Computed values

crystal	symmetry	system	functional	remark	result
InAl₂BP₄	Cm	neutral phosphorus vacancy (V_P) (site 3 of 4), 32-atom cell	r²SCAN+rVV10	doubtful	net μ_spin per cell 1 μ_B
Ga₄NPAs₂	P4̄m2	neutral nitrogen self-interstitial (Nᵢ), 32-atom cell	r²SCAN+D4	-	net μ_spin per cell 1 μ_B; max. atomic spin moment ms 0.233 μ_B
Mg₂CrCo₃S₈	R3̄m	neutral sulfur-on-magnesium antisite defect (S_Mg), 28-atom cell	PBEsol	not the ground state; doubtful: the moment doesn't fit the electron count, so bands are partly filled on this k-mesh	net μ_spin per cell 6.159 μ_B; max. atomic spin moment ms 2.620 μ_B
Cs₆Fe₂O₅	Cm	potassium at the cesium position (K_Cs) (18-fold site), 1 in 12	PBEsol	-	net μ_spin per cell 0.000 μ_B; max. atomic spin moment ms 2.963 μ_B
Mg₃CdSn₂O₈	C2/m	neutral magnesium vacancy (V_Mg) (4-fold site), 28-atom cell	PBEsol	doubtful: the moment doesn't fit the electron count, so bands are partly filled on this k-mesh	net μ_spin per cell 0.875 μ_B; max. atomic spin moment ms 0.192 μ_B
KNiAu3C6N6	P312	neutral H interstitial, 34-atom cell	r²SCAN+rVV10	doubtful: the moment doesn't fit the electron count, so bands are partly filled on this k-mesh	net μ_spin per cell 3.117 μ_B; max. atomic spin moment ms 1.697 μ_B
InGa₆AlN₈	F4̄3m	neutral nitrogen vacancy (V_N) (next to 1 Al and 3 Ga), 32-atom cell	PBEsol	doubtful: the moment doesn't fit the electron count, so bands are partly filled on this k-mesh	net μ_spin per cell 0.776 μ_B; max. atomic spin moment ms 0.099 μ_B
orthorhombic gallium(III) selenide	-	neutral gallium vacancy (V_Ga), 45-atom cell	r²SCAN+D3(BJ)-ATM	doubtful: the moment doesn't fit the electron count, so bands are partly filled on this k-mesh	net μ_spin per cell 2.044 μ_B; max. atomic spin moment ms 0.657 μ_B
ScSbO₄	C2/c	nitrogen at the oxygen position (N_O) (next to 2 Sb and 1 Sc), 1 in 16	r²SCAN-L	-	net μ_spin per cell 1 μ_B; max. atomic spin moment ms 0.564 μ_B
Rb₂PtBr₂I₄	I4/mmm	sulfur at the bromine position (S_Br), 1 in 8	r2SCAN	-	net μ_spin per cell 1 μ_B; max. atomic spin moment ms 0.548 μ_B
AgInTe2	I-42d	W substituting for In, 1 in 8	Hartree-Fock	-	net μ_spin per cell 1 μ_B; max. atomic spin moment ms 0.859 μ_B
Ag₂TcI₆	R3̄	rhenium at the technetium position (Re_Tc), 1 in 4	r2SCAN	doubtful: the cells may be in different spin or electronic states, so their differences needn't come from the stated change	net μ_spin per cell 6 μ_B